Calculated properties

Calculations on NaSbF4 (P21/c) with r²SCAN+rVV10 yield a hole effective mass along the b axis of 2.1 m0, a mh* (3° from a*) of 2.1 m0 and a hole band mass in a direction inclined at 3° to [001] of 12 m0.